Calculated properties

Hf interstitial near the m-HfO₂(001)/a-SiO₂ interface (1.1 Å into the amorphous SiO2 from interface 2, bonded to 5 O at charge +4, bonded to 6 O at charge -2) was studied in TASK (remark: one site in one model; one charge is only metastable; includes a wider rearrangement of the stack; the defect moves or rebonds away from this site; the same calculation in HSE06 missed its lab check), where its thermodynamic transition level ε(0/-1) referenced to the valence band maximum of monoclinic HfO₂ equals 5.64 eV.